First-principles data

With revPBE+D3, we obtain for Cu₂CeSi₂ [I4/mmm, no. 139] an orientation-averaged shear modulus G of 87.8 GPa, a Young's modulus (isotropic average) of 216 GPa, an isotropic Poisson's ratio of 0.230, an elastic modulus C11 of 238 GPa, an elastic modulus C12 of 61.4 GPa and an elastic modulus C13 of 96.0 GPa.
Calculations on Pb₅Ge₃O₁₁ [P3, no. 143] with revTPSS yield an incompressibility of 34 GPa. As measured, it has a bulk modulus of 39.44 GPa (trigonal, single crystal, 298 K, Hill average of single-crystal constants, adiabatic, resonance).